Crystal  Case  Theory  Minimum Ge-O distance from the central atom to a ligand [angstrom]  Largest Ge-O separation between central Ge and a ligand O [angstrom]  IAO atomic charge at the Ge centre [e]  Bader charge of the central Ge atom [e]
gaseous Ge(mmp)2  mmp: 1-methoxy-2-methyl-2-propoxo  PBE0-D3(BJ)  1.854  2.357  0.76  1.32